Simulation summary

Within RPBE//rev-vdW-DF2, cyclo[CH2CH2CH2CH2CH2CH2] adsorbed on Si/Ti-terminated C54-TiSi2(131) (axes a < b < c) (remark: the same calculation in rev-vdW-DF2 missed its lab check) is found to have an E_ads (negative if bound) of 0.05 eV and a ΔE_f [CH4(g)/H2(g) reference] of 4.76 eV.
Al on Si's site next to a vacancy of C in 3C-SiC (F-43m) (3C polytype, charge 0, spin 1/2, about Cs symmetry, nucleus: Al with 3 C at 1.96 to 1.97 Å, part of the defect, 3.1 Å from the atom with the most spin) was studied in HSE06 (remark: the isotropic part lacks core polarization), where its smallest-magnitude principal value of the ²⁷Al hyperfine tensor equals -11.3 MHz, its intermediate-magnitude principal value of the ²⁷Al hyperfine tensor equals -14.2 MHz and its aluminum-27 A-tensor principal value with the largest magnitude equals -16.2 MHz.
Within HSE06, an N dangling bond + F, backed by two Si, near the interface of Si3N4 on polar Al0.25Ga0.75N faces (4.6 Å deep in a-Si3N4 on N-face Al0.25Ga0.75N (000-1), interface 2) (remark: one site in one model; a metastable level; a lower structure may be missing; a nearby site is lower; a lower state of another sort isn't counted; the defect moves or rebonds away from this site; the carrier is trapped on other atoms nearby; this method missed its lab check) is found to have an E_t − E_v (+1/0), Al0.25Ga0.75N of 1.41 eV.
The ligand transfer F* + SiI(CH3)3 → I* + SiF(CH3)3, which hands I to a top Zn atom (originally bonded to 4 F and 1 O) on fluorinated ZnO(10-10) in the wurtzite structure, 11.9×10¹⁴ F/cm² (A = 1.34 nm² per surface cell) was studied in rev-vdW-DF2//r2SCAN+rVV10 (remark: r2SCAN+rVV10 missed its lab check on barriers; a higher saddle may lie on the way; the surface is metastable, as it has a lower form), where its activation energy from the adsorbed state equals 0.33 eV, its apparent activation barrier relative to the separated reactants equals -0.20 eV and its reverse barrier from the adsorbed products equals 1.49 eV.
polar orthorhombic (Pca21) ZrO2 with Nb on 6.25% of the cation sites and N on 3.12% of the anion sites (stress-free, one Zr30Nb2O62N2 SQS, homogeneous ferroelectric reversal along the tetragonal-mediated path) was studied in r2SCAN+rVV10 (remark: this method missed its lab check; real films switch at far lower fields), where its intrinsic coercive field from the maximum slope of the switching path, forward equals 8.7 MV/cm and its homogeneous-switching coercive field from the path's steepest slope, backward equals 10.2 MV/cm.
Within rev-vdW-DF2, the band of the antisymmetric C-H stretch of CH3 bonded to O (2 modes per cell) at the reacting site after the step O-HfCl3* + MeOH → O-HfCl2(OMe)* + HCl (earlier: HfCl4 binds at O-H and loses Cl as HCl) on (101)-oriented alpha-cristobalite SiO2 with 4.9 Q3 Si-OH surface sites per nm² (A_cell = 1.6 nm²) (remark: such values missed their lab check in r2SCAN+rVV10; the product may have lower forms) is found to have an intensity-weighted ⟨ν̃_harm⟩ of 2999 cm⁻¹.
The La-C pair (La_Al–C_Al) in α-Al2O3 (No. 167) (charge 0, C1 symmetry, atom: the defect's C, with 3 O as neighbours) was studied in r²SCAN, where its maximum eigenvalue of the atom's 3×3 on-site Hessian block (all other atoms frozen) equals 55.7 eV/Å², its on-site force constant along the intermediate principal axis (all other atoms fixed) equals 38.4 eV/Å² and its smallest eigenvalue of the on-site force-constant matrix with all other atoms held fixed equals 22.4 eV/Å².
Within HSE06 on r2SCAN geometries, an In atom (neighbours O at 2.13, 2.14 and 2.32 Å; H at 2.38 Å; nearest metal Zn at 2.97 Å; 2.38 Å from the defect) with the most spin in its sphere at an O vacancy holding one H (charge 0; as H on metal; the missing O was bonded to 2 In and 1 Ga; nearest metals Ga at 1.8 Å, In at 2.4 Å, In at 2.5 Å, Ga at 3.1 Å and Zn at 3.2 Å) in amorphous phase of In-Ga-Zn-O with 3:1:2 cation stoichiometry (remark: a learned potential made the glass; it may ionize in a larger cell; this form is never the stable one in HSE06) is found to have a local s spin magnetization inside the PAW sphere of 0.251 electrons, a p-electron spin moment of the atom within its PAW sphere of 0.067 electrons and a d-orbital spin population in the atom's PAW sphere of 0.003 electrons.
An In atom (bonded to 6 O; 3.69 Å from the defect) at interstitial H (charge -1; as H on metal; nearest metals Ga at 1.6 Å, In at 1.9 Å, Ga at 2.9 Å, Ga at 3.3 Å and In at 3.6 Å) in amorphous indium gallium oxide with an atomic In:Ga ratio of 1:2 was studied in r²SCAN (remark: such values missed their lab check, which had only other elements; a learned potential made the glass; usually not the lowest form at this charge), where its nuclear quadrupole interaction constant C_Q(¹¹⁵In) equals 102 MHz and its quadrupolar asymmetry equals 0.57.
SiH3(NiPr2) on aminated m-HfO2(001) with 3.8 nm⁻² of bridging NH2 and 3.8 nm⁻² of bridging OH (non-dissociative adsorption, θ = 0.95 nm⁻²) was studied in ωB97M-V//r2SCAN+rVV10 (remark: not checked against measurements; the surface is metastable, as it has a lower form), where its adsorption energy E_ads (negative = exothermic) equals -0.82 eV.
Within r2SCAN ΔSCF on r2SCAN+rVV10 geometries, a Sn atom (bonded to 4 N) of intact adsorbed Sn(NMe2)4 on bare (100)-oriented germanium surface with asymmetric dimers in a primitive (2×2) pattern (0.78 nm⁻² coverage) (remark: not checked against measurements; at best metastable, as a reacted form is lower) is found to have an initial-state part of the Sn 3d5/2 shift (relative to Sn bonded to 4 N in gaseous Sn(NMe2)4) of 2.27 eV.
Within ωB97M-V/SMD//B3LYP-D4 with no outer waters, the aqueous ligand substitution [WO3(OH)]⁻ + C2H4O3 → [WO2(C2H2O3)(OH)]⁻ + H2O (ligand, in any protonation state: glycolate) (remark: not checked against measurements, and ωB97M-V/SMD's mean absolute error on binding constants is 9.3 log units) is found to have a logarithm of the equilibrium constant (log_10 K) at 25 °C of 6.2 and a ΔG°_rxn(25 °C) of -35.2 kJ/mol.
Within r²SCAN, (100) cleavage with P replacing Mo atoms at the fracture plane in Mo (No. 229) (phosphorus sheet concentration 2.52/nm², equivalent to 1 in every 4 primitive planar cells, neutral supercell, split at an interlayer distance of 1.58 Å and then relaxed, P on the exposed face) (remark: r2SCAN probably overstates the clean faces' magnetism) is found to have a partial charge on phosphorus from Bader analysis of -0.98 e, a d_min(P-Mo) of 2.543 angstrom and a height of phosphorus relative to the outermost substrate atom of -0.12 angstrom.
Within optB86b-vdW on r2SCAN geometries, a Cr-for-Ta substitution in TaSi2 (No. 180) (remark: not checked against measurements) is found to have a solution energy of Cr relative to bulk Cr and bulk Ta of 1.07 eV.
CeF5(OH)²⁻ (aq) (singlet state, octahedral geometry) was studied in ωB97M-V/SMD//B3LYP-D4 with no outer waters, where its partial charge on Ce from IAO population analysis equals 1.30 e, its mean partial charge per fluorine ligand in the intrinsic atomic orbital basis equals -0.57 e, its intrinsic atomic orbital (IAO) charge of the hydroxo ligand equals -0.46 e and its IAO charge on the most positive H equals 0.379 e.
Within ωB97M-V/SMD//B3LYP-D4, Si-N bond breaking in silicon oxynitride (modeled by the cluster Si(OSiH3)3-NHSiH3) by H2O with assistance from NH3 in aqueous solution (3 extra explicit H2O, [etchant] = 1 M, associative pathway) (remark: this method missed its lab check) is found to have an E_elec(RC) rel. to isolated reactants of -33.3 kJ/mol, an E_el(TS1, Si-O formation) − E_el(separated reactants) of -22.2 kJ/mol, an electronic energy of the first intermediate (adduct) relative to the separated reactants of -27.7 kJ/mol, an electronic energy of the second transition state (hydrogen transfer) with respect to the isolated reactants of -27.6 kJ/mol, an electronic energy of the second reaction intermediate (adduct) measured from the reactants at infinite separation of -59.7 kJ/mol and an electronic energy of the hydrogen-transfer transition state (TS3) referenced to the infinitely separated reactants of -15.9 kJ/mol.
Within PBEsol + non-self-consistent spin-orbit coupling on rescaled r2SCAN geometries, an isolated 0.71 nm thick (0001) slab of WC (No. 187) (thickness 5 atomic layers, two W-terminated surfaces, plus an ordered top-side F adlayer, areal density 6.8 at./nm²) is found to have a DOS at E_F per conductor atom of 0.428 states/(eV atom).
Within r²SCAN, an In atom (bonded to 6 O; 3.67 Å from the defect) at an O vacancy holding two H (charge 0; as two H on metals; the missing O was bonded to 1 In and 2 Ga; nearest metals In at 1.9 Å, Ga at 2.0 Å, Ga at 2.5 Å, Ga at 3.2 Å and Ga at 3.6 Å) in amorphous phase of In-Ga-Zn-O with 2:3:1 cation stoichiometry (remark: not checked against measurements; a learned potential made the glass; includes a lasting rearrangement of the glass; with the core hole its sign may differ) is found to have an initial-state chemical shift of the In 1s binding energy from its mean in the defect-free film of 0.23 eV and an initial-state indium 1s core-electron binding energy minus that of the same atom without the defect of -0.44 eV.
Within LAK ΔSCF on r2SCAN geometries, an O atom (neighbours In at 2.09 Å (which has 5 O), In at 2.22 Å (6 O), In at 2.29 Å (6 O), In at 2.31 Å (6 O)) in amorphous indium zinc oxide with an atomic In:Zn ratio of 1:2 (defect-free, melt-quenched sample 6) (remark: not checked against measurements; a learned potential made the glass) is found to have an O 1s core-level binding energy shift relative to the O average in the defect-free film of -0.23 eV.
SnSSe on GaSe with the S plane at the interface (S-Sn-Se upward), AbbA BaC stacking (site letters run upward, cations lowercase and anions uppercase, layers constrained to equal in-plane lattice constants) was studied in rev-vdW-DF2 (remark: not checked against measurements), where its calculated electronic band gap equals 0.36 eV.
O diffusion along the Σ9 (111)/(-1-15)[1-10] asymmetric tilt grain boundary in fcc Cu was studied in PBEsol (remark: the same calculation in r2SCAN missed its lab check), where its energy of substitutional O above the most favourable O configuration there equals 0.34 eV and its ΔE(O_i) relative to the most stable O state there equals 0.00 eV.
Within DD-r2SCAN, a La-for-Zr substitution in monoclinic ZrO2 (spin magnetic moments of 2 and 1 μB in charge states +1 and 0, respectively) (remark: the same atoms are lower as another defect; such values missed their lab check) is found to have a vertical luminescence energy for conduction-band electron capture, initial defect charge +1 of 3.78 eV.
Within r2SCAN+rVV10, a 4-atom Sn cluster on Ir(111) (lowest form found, unreacted with the surface) (remark: this method missed its lab check) is found to have an E_b/n relative to isolated adatoms (positive = attractive) of 0.04 eV, a binding energy of one atom to the rest of the adsorbed cluster, relative to an isolated adatom (positive if bound) of -0.01 eV, an energy released per atom on forming the adsorbed cluster from free gas-phase atoms (positive if exothermic) of 4.99 eV and a fragmentation energy into adsorbed clusters of 2 and 2 atoms of -0.03 eV.
gaseous GaMePh (name: methyl(phenyl)gallium) was studied in CCSD(T)//ωB97X-D3(BJ) (remark: not checked against measurements), where its IP_vert equals 6.96 eV, its adiabatic IP equals 5.88 eV, its vertical EA equals 0.88 eV, its adiabatic electron affinity equals 1.34 eV and its vertical electron detachment energy of the anion equals 1.71 eV.
Within PBE0-D3(BJ)//ωB97X-D3(BJ), the gas-phase protolysis MoOCl3 + HN(CH3)2 → MoO(N(CH3)2)Cl2 + HCl (remark: the same calculation in ωB97M-V missed its lab check on transition metals' reaction enthalpies) is found to have an enthalpy of reaction at 298 K of -4.7 kJ/mol.
Within HSE06 ΔSCF on r2SCAN geometries, the O atom (of those within 4 Å) whose 1s level changes most at interstitial H (charge -1) in amorphous phase of In-Ga-Zn-O with 1:2:1 cation stoichiometry (remark: not checked against measurements; a learned potential made the glass; without the cell's charged background, about 0.2 eV higher per unit of positive charge; most sites include a lasting rearrangement of the glass; most sites probably have a lower form) is found to have an average O 1s binding energy shift of the 3 O atoms coordinated by 1 In, 1 Ga and 1 Zn, with respect to the O average in the defect-free film of -0.34 eV.
Within PBEsol on r2SCAN geometries, vacancy-assisted Rh migration in AlTiN2 (No. 141) (atomically ordered alloy, impurity substituting for nitrogen and paired with a vacant nitrogen site) (remark: the same calculation in r2SCAN missed its lab check; diffusion in real samples may be far faster) is found to have an activation energy of diffusion with equilibrium vacancies, referenced to N2 of 6.42 eV.
Within r2SCAN+rVV10, initially unpassivated tungsten (100) surface with fluorine adsorbed to an areal density of 10.0 atoms/nm² (A = 0.80 nm² per surface cell) (remark: r2SCAN+rVV10's magnetism here may be an artefact; this method missed its lab check on level shifts) is found to have a WF of 7.00 eV and a change in work function from the unmodified surface of 2.57 eV.
The band of the twist of NH2 bonded to Hf and Si (mixed with the wag of NH2 bonded to Hf and Si; 2 modes per cell) at the reacting site before the step N-HfCl3* + N2H4 → N-HfCl2(NHNH2)* + HCl (earlier: HfCl4 binds at N-H and loses Cl as HCl) on β-Si3N4(0001) with 6.0 NH2 and 6.0 NH per nm² (1.5 nm² cell) was studied in PBEsol (remark: not checked against measurements; rough, from few k-points), where its IR band intensity per simulation cell (sum over both field directions parallel to the surface) equals 200 km/mol.
Within PBEsol on rescaled r2SCAN geometries, an isolated 1.48 nm thick (110) slab of AlOs (No. 221) (thickness of 7 atomic planes) (remark: not checked against measurements) is found to have an energy per atom relative to the bulk crystal at 0 K of 0.307 eV atom⁻¹ and an excess energy per unit nominal surface area at 0 K of 2.71 J/m^2.
Si–Si bond scission by OH⁻ in water for the silicon model cluster SiH(SiH3)2–SiH3 (no further explicit waters, etchant at 1 mol/L, associative path) was studied in B3LYP-D4/C-PCM (remark: this method missed its lab check; with so few waters the barrier may be far off), where its ΔG at 25 °C from the lower to the upper of the two points defining the ωB97M-V barrier equals 34.3 kJ/mol.
Within HSE06, F on O's site next to Y on Hf's site in HfZrO4 (Pc) (polar orthorhombic phase, Hf and Zr in alternate (001) planes, charge -1, spin 1/2, on the O site with 1 Hf and 2 Zr at a mean 2.11 Å, about C1 symmetry, nucleus: Zr with 6 O at 2.11 to 2.39 Å and 1 F at 2.18 Å, with the most spin) (remark: hardly checked against measurements for such a metal; this charge is never the stable one; the orbital term is left out, and may be large; the isotropic part lacks core polarization) is found to have a ⁹¹Zr anisotropic hyperfine coupling constant b (A∥ = a + 2b) of -13.3 MHz.